Crystal	Symmetry	System	Method	Remark	Result
α-cristobalite SiO2(101) with 4.9 single silanols per nm²	-	gain peak (mostly the antisymmetric deformation of CH3 bonded to Si) in the infrared difference spectrum (after less before, reacting groups only, field normal to the surface, 20 cm-1 line width) of the step O-H* + SiMe3(OEt) → O-SiMe2(OEt)* + CH4, 1.6 nm² cell	r2SCAN+rVV10	not checked against measurements; the product may have lower forms	integrated absorption intensity A gained per cell, as for one IR line of equal height 6.1 km/mol
Mo3Si	Pm-3n, No. 223	Hf diffusing by the vacancy mechanism, occupying the Mo lattice site, associated with a missing Mo atom	RPBE on r2SCAN geometries	not checked against measurements; activation energies built on it missed their lab check	barrier to long-range 3D migration 3.42 eV; peak energy of the highest impurity–vacancy exchange step, measured from the most strongly bound impurity–vacancy pair 3.42 eV
bare Si(111) 2×2 surface with Si adatoms	-	reaction GeCl4(g) → GeCl3* + Cl* (dissociative adsorption; GeCl3 goes to the Si rest atom and Cl to the Si adatom) at an adatom and the nearest rest atom (bare Si and bare Si), 1.54 nm² surface cell	r2SCAN+rVV10	not checked against measurements	pre-reaction adsorption energy (negative = energetically favorable) -0.86 eV; reaction energy ΔE_r with respect to the isolated reactants -3.07 eV
gas-phase proton-transfer reaction Ta(CH3)3Cl2 + N2H4 → Ta(NH2NH)(CH3)2Cl2 + CH4	-	-	transition-state theory with Eckart tunneling on PBE0-D3(BJ)//ωB97X-D3(BJ)	the same calculation in ωB97M-V missed its lab check on rates	log₁₀[k_∞(100 °C)/(cm³ molec⁻¹ s⁻¹)] -18.0; log₁₀[k_∞(200 °C)/(cm³ molec⁻¹ s⁻¹)] -17.5; log₁₀[k_∞(300 °C)/(cm³ molec⁻¹ s⁻¹)] -17.2; log₁₀[k_∞(400 °C)/(cm³ molec⁻¹ s⁻¹)] -16.9
VN(100), bare before modification, with each of 1.5 N per nm² replaced by 3 Cl	-	reaction N(surface) + 3 HCl(g) → 3 Cl(surface) + NH3(g), surface unit cell of 0.67 nm²	r2SCAN+rVV10	not checked against measurements; its electronic state is in doubt	mean reaction energy between zero coverage and this coverage -2.95 eV
amorphous Ta2O5 bearing 4.7 OH groups per square nanometer	-	Zr atom (in C4H14N2OZr; bonded to O and 2 N, and to 3 O of the surface) of the adsorbed product of the step O-Zr(NMe2)3* + H2O → O-Zr(NMe2)2(OH)* + HNMe2 (earlier: Zr(NMe2)4 binds at O-H and loses NMe2 as HNMe2), coverage 0.79 × 10¹⁴ cm⁻²	r2SCAN ΔSCF on r2SCAN+rVV10 geometries	its lab check passed, but had no case like this; one small patch, and a learned potential made the glass; the surface is metastable, as it has a lower form; one NMe2 had taken a further hydrogen beforehand, which the equation doesn't show; its calibration, in a metal, may not carry over; the product may have lower forms; less sure for a transition metal in a compound	BE(Zr 3d5/2) relative to E_vac of the surface prior to adsorption (single-line experimental calibration) 186.48 eV
the third transition state in the aqueous cleavage of the Si-C bond of SiF3-CH2Cl (a cluster model of a low-k film, as made or after a plasma) by OH⁻	-	3 further explicit waters, etchant at 1 mol/L, associative path; at this point: Si-C breaks and H transfer	ωB97M-V/SMD//B3LYP-D4	-	WBI of the Si–C bond to the leaving group 0.25; IAO partial charge of the central Si 1.96 e; charge of the departing C atom in the intrinsic atomic orbital basis -0.70 e
N_Si associated with H near the interface between SiO2 and Si(001), model 3	-	distance from interface 1 into the amorphous SiO2: 0.8 Å	HISS	one site in one model; one charge is only metastable; the same calculation in HSE06 missed its lab check	trap energy E_T − E_V for the 0/-1 transition, referenced to the Si valence band 1.63 eV
AlH(N(CH3)3)(a) → AlH(a) + N(CH3)3(a) on mixed Al/Ru-terminated RuAl (110)	-	-	RPBE//rev-vdW-DF2	-	reaction barrier measured from the adsorbed reactant 1.11 eV
a-In–Ga–Zn–O with cation ratio In:Ga:Zn = 4:1:1	-	O atom (bonded to 3 In; 3.95 Å from the defect) at an O vacancy with one H 4.0 Å away (charge -1; as H on metal; the missing O was bonded to 4 In; the metals nearest to the vacant site are In at 1.7 Å, In at 1.9 Å, In at 2.0 Å, Zn at 3.7 Å and Ga at 3.8 Å)	HSE06 on r2SCAN geometries	such values missed their lab check; a learned potential made the glass; metals trap two of the electrons, and in HSE06 such forms are almost never as stable as charge +1	oxygen-17 quadrupolar coupling C_Q 4.88 MHz
HfC	Fm-3m	Ge on C's site	DFT (r2SCAN)	-	q_Bader(Ge) -1.35 e; μ(Ge) 0 μB; relaxation volume 13.1 Å^3; closest Ge-Hf contact 2.49 Å
hexagonal La2O3	P-3m1, No. 164	Ni at the La position (Ni_{La}), charge -2, spin 1/2, about C1 symmetry, nucleus: La with 7 O at 2.37 to 2.74 Å and 1 Ni at 3.00 Å, 3.0 Å from the atom with the most spin	hybrid DFT (HSE06)	hardly checked against measurements for such a metal; the isotropic part lacks core polarization	¹³⁹La isotropic hyperfine coupling constant -6.35 MHz; b(¹³⁹La) (A∥ = a_iso + 2b) -0.69 MHz
Ir(C2H4)(a) → Ir(a) + C2H4(a) step on the Ir(111) slab with a pre-existing N adlayer of 5.8 atoms per nm²	-	1.03 nm² surface supercell	RPBE//rev-vdW-DF2	this method puts whole depositions too far uphill	energy of reaction with all species adsorbed separately 1.04 eV
CW2	P-31m, No. 162	one Cl atom captured by the W monovacancy, Cl coordinated by 3 W and 5 C, host C displaced from the lattice sites	DFT (r2SCAN)	-	Cl LVM energy (lowest of 3 modes, fixed host) 41 meV; second-lowest of the three local vibrational mode energies of Cl (host atoms fixed) 42 meV; vibrational quantum hν of Cl in a rigid host (stiffest of three modes) 46 meV
conversion of adsorbed Mo((CH3)3CN)2(N(CH3)2)2 into Mo(CH3C(CH2)(CH3)N)((CH3)3CN)(N(CH3)2)2 and an H atom, both adsorbed, on molybdenum (321) precovered by 7.8 O atoms per square nanometre	-	1.67 nm² surface supercell	rev-vdW-DF2	this method missed its lab check on clean surfaces' barriers; the layer rearranges into a higher form than its reference, and a lower one may exist; it may split as it lands	reaction barrier measured from the adsorbed reactant 0.75 eV
4H-CSi	P63mc, No. 186	Be at the C position (Be_{C}), 4H polytype, charge -1, spin 1/2, on the quasi-cubic site of C, about Cs symmetry, nucleus: Si with 3 C at 1.90 to 1.91 Å and 1 Be at 1.97 Å, 1.97 Å from the atom with the most spin, mean of 2 alike	hybrid DFT (HSE06)	the isotropic part lacks core polarization	Fermi-contact hyperfine coupling a for silicon-29 25.6 MHz; anisotropic ²⁹Si hyperfine constant b (A∥ = a + 2b) 0.75 MHz